Calculated properties

When a (10-12) slab of hexagonal Mg1 O1 in P6$_{3}$/mmc, no. 194 is calculated with r2SCAN, the surface energy is 2.09 J/m². Experiment gives Mg1 O1 (phase not stated) a surface energy of 1.2 J/m² (single crystal, effective cleavage initiation energy, approximate mean, precracked and tested at 77 K, double-cantilever beam cleavage). When a (110) slab of tetragonal Cd1 Pd2 Yb2 in P4/mbm, no. 127 is calculated with r2SCAN, the surface energy is 1.14 J/m². We ran PBE on a (111) slab of cubic Ce3 In1 N1 in Pm-3m, no. 221 and found that its surface energy is 1.10 J/m². We ran PBE on the (01-12) surface of HgIn in R-3m and found that its surface energy is 0.22 J/m². When a (100) slab of cubic Al3 La2 Ru2 in I2$_{1}$3, no. 199 is calculated with r2SCAN, the surface energy is 0.49 J/m². When a (010) slab of orthorhombic K1 Nb2 S4 in Pmm2, no. 25 (another cut) is calculated with r2SCAN, the surface energy is 0.64 J/m². We ran PBE on the (100) surface of Pd2B in I4/mcm (remark: perhaps lowered by a distortion) and found that its surface energy is 1.14 J/m². When a (0001) slab of hexagonal Li1 Pt2 in P6$_{3}$/mmc, no. 194 is calculated with PBE, the surface energy is 0.47 J/m². We ran r2SCAN on a (101) slab of L10 PdHg and found that its surface energy is 0.85 J/m². We ran r2SCAN on a (41-50) slab of rhombohedral Er3 Pt4 in R-3, no. 148 and found that its surface energy is 1.38 J/m². We ran r2SCAN on a (10-10) slab of hexagonal Ga1 Ni5 Sb3 in P-6m2, no. 187 (no spin) and found that its surface energy is 1.28 J/m². When a (311) slab of pyrochlore PbTiO$_{3}$ is calculated with r²SCAN+rVV10, the surface energy is 0.55 J/m². We ran r2SCAN on the (111) surface of Y2NiRh in Fm-3m (no spin) and found that its surface energy is 1.31 J/m². We ran PBE on a (0001) slab of rhombohedral Cs1 Sr1 Te4 Y2 in R-3m, no. 166 (another cut) and found that its surface energy is 0.40 J/m². We ran r2SCAN on a (100) slab of tetragonal P2 Rh3 in P-4m2, no. 115 and found that its surface energy is 1.61 J/m². We ran r²SCAN+rVV10 on a (001) slab of monoclinic O6 Re1 Ta1 in C2, no. 5 and found that its surface energy is 0.94 J/m².